Calculated properties

clean MgO(100) surface, ligand transfer O* + SO2Cl2 → O-SO2Cl* + Cl*, which hands Cl to a top Mg atom (originally bonded to 5 O), 1.41 nm² cell | r2SCAN+rVV10 (remark: the ligand ends on another atom) | Cl-Mg distance in the product between the atoms that were meant to bond 3.77 Å | length of the newly formed S-O bond in the product 1.55 Å